Calculated properties

- zinc telluride (Cmcm, #63), lattice parameters set to MnTe values: DFT-PBEsol mean NN distance 2.751 Å
- AuCu3 (Pm-3m, #221), lattice parameters set to AuAg3 values: DFT-PBEsol mean NN distance 2.867 Å, ⟨dNN⟩ (Cu site, 12-fold coordination) 2.867 Å
- Cr2WHfN4 (P3m1, #156), (0001) biaxial strain, ε∥ = -3%, ε⊥ = 0: DFT-PBEsol (remark: doubtful) mean NN distance 2.044 Å, minimum first-shell coordination distance d_min of Cr 1.971 Å, first-shell Cr bond distance (max.) 2.057 Å
- InTiO3 (Pm-3m, #221), lattice parameters set to LaTiO3 values: DFT-PBE mean NN distance 2.141 Å, ⟨dNN⟩ (In site, 12-fold coordination) 2.797 Å
- Y3TaO7 (Cmcm, #63), (001) biaxial strain, ε∥ = +2%, ε⊥ = 0: DFT-PBE mean NN distance 2.124 Å, minimum first-shell coordination distance d_min of Y 2.225 Å, first-shell Y bond distance (max.) 2.697 Å
- Ag6MnO4 (P6_3mc, #186), lattice parameters set to Na6MnO4 values: DFT-PBEsol mean NN distance 2.091 Å, ⟨dNN⟩ (Ag site, 3-fold coordination) 2.485 Å
- Sr2ZrSnO6 (I4/m, #87), (100) biaxial strain, ε∥ = -2.4%, ε⊥ = 0: DFT-PBEsol mean NN distance 2.127 Å, minimum first-shell coordination distance d_min of Sn 2.005 Å, first-shell Sn bond distance (max.) 2.043 Å
- alpha-stannous oxide (P4/nmm, #129), (001) biaxial strain, ε∥ = +1.5%, ε⊥ = 0: PBE+D3(BJ) mean NN distance 2.257 Å, minimum first-shell coordination distance d_min of Sn 2.257 Å, first-shell Sn bond distance (max.) 2.257 Å
- Nd2PdO4 (I4/mmm, #139), lattice parameters set to Nd2CuO4 values: DFT-PBEsol mean NN distance 2.141 Å, ⟨dNN⟩ (Pd site, 4-fold coordination) 1.947 Å
- HfPtSe2Te2, ultrathin sheet, -1.5% in-plane biaxial strain: DFT (LDA) mean NN distance 2.579 Å, thickness between the outermost atoms 3.505 Å, minimum first-shell coordination distance d_min of Te 2.641 Å, first-shell Te bond distance (max.) 2.896 Å
- TaVCN (Pmm2, #25), under uniaxial strain of +1.5% in the [100] direction, other dimensions fixed: DFT-r2SCAN mean NN distance 2.162 Å, minimum first-shell coordination distance d_min of Ta 2.191 Å, first-shell Ta bond distance (max.) 2.255 Å
- Hg2Mn2N (Cmmm, #65), lattice parameters set to Mg2Mn2N values: DFT-PBE mean NN distance 2.196 Å, ⟨dNN⟩ (Hg site, 2-fold coordination) 2.177 Å
- BaCaF2Br2 (R3m), on the lattice of BaCaF2I2: DFT-PBEsol mean NN distance 2.712 Å, mean first-shell distance ⟨R⟩ for the Br site 3.425 Å
- Pb2HfTaO6 (P4/mmm, #123), (001) biaxial strain, ε∥ = +1%, ε⊥ = 0: DFT-PBEsol mean NN distance 2.201 Å, minimum first-shell coordination distance d_min of O 1.986 Å, first-shell O bond distance (max.) 2.086 Å
- aluminum oxide chloride, ultrathin sheet: DFT-PBEsol mean NN distance 2.019 Å, thickness between the outermost atoms 5.013 Å, lattice parameter a 3.144 Å, cell length b 3.653 Å, ⟨dNN⟩ (Al site, 4-fold coordination) 1.933 Å
- K2TaNbO6 (Pmm2, #25), [001], [100] shear strain component = +3.6%: DFT-PBE (remark: doubtful: the cells may differ in a second way, such as a distortion that only some of them made, so their differences needn't come from the stated change) mean NN distance 2.102 Å, minimum first-shell coordination distance d_min of Nb 1.859 Å, first-shell Nb bond distance (max.) 2.252 Å
- Pb2ZrSnO6 (P4mm, #99), lattice parameters set to Pb2TiSnO6 values: DFT-PBEsol mean NN distance 2.100 Å, ⟨dNN⟩ (Zr site, 6-fold coordination) 2.037 Å
- LuBiAl2O6 (P4/mmm, #123), lattice parameters set to LuYAl2O6 values: DFT-PBE mean NN distance 1.994 Å, ⟨dNN⟩ (Bi site, 12-fold coordination) 2.634 Å
- AuSb2GaTe5 (P-3m1, #164), [0001], [1-100] shear strain component = +3%: rVV10 mean NN distance 2.995 Å, minimum first-shell coordination distance d_min of Te 2.908 Å, first-shell Te bond distance (max.) 3.232 Å
- Ba2BiTaO6 (P4/mmm), on the lattice of Sr2BiTaO6: DFT-r2SCAN mean NN distance 2.229 Å, ⟨dNN⟩ (Ba site, 12-fold coordination) 3.000 Å
- InNbC2 (P63mc), on the lattice of InVC2: DFT-PBEsol mean NN distance 1.997 Å, ⟨dNN⟩ (Nb site, 4-fold coordination) 2.012 Å
- CuBi2S4, sheet: DFT-PBEsol mean NN distance 2.618 Å, thickness between the outermost atoms 9.083 Å, lattice parameter a 3.850 Å, ⟨dNN⟩ (Cu site, 6-fold coordination) 2.516 Å
- RbLiTa2O6 (Amm2, #38), lattice parameters set to KLiTa2O6 values: DFT-PBE mean NN distance 2.023 Å, ⟨dNN⟩ (Rb site, 12-fold coordination) 2.879 Å
- Th3Ge2 (P4/mbm, #127), (001) biaxial strain, ε∥ = -2.25%, ε⊥ = 0: DFT-r2SCAN mean NN distance 2.897 Å, minimum first-shell coordination distance d_min of Th 3.055 Å, first-shell Th bond distance (max.) 3.548 Å